Ta3Ag2 [I4/mmm] by PBEsol => lowest zone-center optical phonon frequency (negative if imaginary) 100.9 cm-1
NiAgCu2 [R-3m, rhombohedral] by r2SCAN => lowest zone-center optical phonon frequency (negative if imaginary) 62.59 cm-1
Ag2CuSnSe4 [I-4, tetragonal] by MACE-MPA-0 (machine-learned potential) => lowest zone-center optical phonon frequency (negative if imaginary) 34.61 cm-1
Ti2AgAl3 [Cmmm, orthorhombic] by PBEsol => lowest zone-center optical phonon frequency (negative if imaginary) 116.9 cm-1
Ti6CBi2 [I4/mmm] by PBEsol => lowest zone-center optical phonon frequency (negative if imaginary) 67.30 cm-1
HfTiV2N4 [R3m, rhombohedral] by PBEsol => lowest zone-center optical phonon frequency (negative if imaginary) 119.5 cm-1
Hf2Ta2C3 [R3m] by PET-OMAD-S (machine-learned potential) => lowest zone-center optical phonon frequency (negative if imaginary) 70.64 cm-1
Ag2CdSiTe4 [I-42m, tetragonal] by PBEsol => lowest zone-center optical phonon frequency (negative if imaginary) 29.46 cm-1
Hf5Zr2N2 [C2/m, monoclinic] by PET-OMat-S (machine-learned potential) => lowest zone-center optical phonon frequency (negative if imaginary) 78.57 cm-1
Nb2Pt3 [Immm, orthorhombic] by PET-MAD-S 1.6 (machine-learned potential) => lowest zone-center optical phonon frequency (negative if imaginary) 78.70 cm-1
K2CdSiTe4 [I-42m, tetragonal] by PET-OMAD-S (machine-learned potential) => lowest zone-center optical phonon frequency (negative if imaginary) 39.78 cm-1
Y2GeSb [Cmcm] by PBEsol => lowest zone-center optical phonon frequency (negative if imaginary) 47.77 cm-1
Ba2CdAsBi [Cmc21, orthorhombic] by PBEsol => lowest zone-center optical phonon frequency (negative if imaginary) 34.94 cm-1
Mg4VO5 [I4/m, tetragonal] by SevenNet-l3i5 (machine-learned potential) (remark: not the ground state) => lowest zone-center optical phonon frequency (negative if imaginary) 211.2 cm-1
Ba2ThAg2Se5 [C2/m, monoclinic] by PET-OMat-S (machine-learned potential) => lowest zone-center optical phonon frequency (negative if imaginary) 35.93 cm-1
BaYAg2 [P4/mmm, tetragonal] by PET-OMAD-S (machine-learned potential) => lowest zone-center optical phonon frequency (negative if imaginary) 50.47 cm-1
TaNb3C2N2 [P-6m2] by PET-OMat-S (machine-learned potential) => lowest zone-center optical phonon frequency (negative if imaginary) 95.44 cm-1
NbAuAl [I4mm, tetragonal] by PET-MAD-S 1.6 (machine-learned potential) => lowest zone-center optical phonon frequency (negative if imaginary) 99.93 cm-1
Pt3Ni5 [R3m] by MACE-MPA-0 (machine-learned potential) => lowest zone-center optical phonon frequency (negative if imaginary) 36.33 cm-1
Pd8Cu2In [C2/m] by PBEsol => lowest zone-center optical phonon frequency (negative if imaginary) 89.87 cm-1
SrCO3 [P21/m, monoclinic] by SevenNet-l3i5 (machine-learned potential) => lowest zone-center optical phonon frequency (negative if imaginary) 59.31 cm-1
CaAlSiN3 [P21, monoclinic] by PBEsol => lowest zone-center optical phonon frequency (negative if imaginary) 178.0 cm-1
Ni2AuAgSn4 [C2/m, monoclinic] by PBEsol => lowest zone-center optical phonon frequency (negative if imaginary) 57.84 cm-1
CoPtNi3 [I4mm] by EAM (force field) => lowest zone-center optical phonon frequency (negative if imaginary) 88.21 cm-1
CsLuTe2 [P63/mmc, hexagonal] by PET-OMat-S (machine-learned potential) => lowest zone-center optical phonon frequency (negative if imaginary) 23.50 cm-1
Mg3AuZn2 [P4/mmm] by PET-OMat-S (machine-learned potential) => lowest zone-center optical phonon frequency (negative if imaginary) 67.56 cm-1
Hf2Ni2GaBi [I-42d] by PET-OMat-S (machine-learned potential) => lowest zone-center optical phonon frequency (negative if imaginary) 72.86 cm-1
Al2Si2P3Br3 [P31m, trigonal] by PET-OMAD-S+D3(BJ) (machine-learned potential) => lowest zone-center optical phonon frequency (negative if imaginary) 81.81 cm-1
Hf4Rh3Zn [I4/mmm, tetragonal] by SevenNet-l3i5 (machine-learned potential) => lowest zone-center optical phonon frequency (negative if imaginary) -38.77 cm-1
IrCo4Al5 [Cmmm] by PBEsol => lowest zone-center optical phonon frequency (negative if imaginary) 95.37 cm-1
ScPt2Zn2Ga2 [R-3m, rhombohedral] by PBEsol => lowest zone-center optical phonon frequency (negative if imaginary) 69.25 cm-1
Hf2TiMoN2 [Amm2, orthorhombic] by PET-OMAD-S (machine-learned potential) => lowest zone-center optical phonon frequency (negative if imaginary) 100.8 cm-1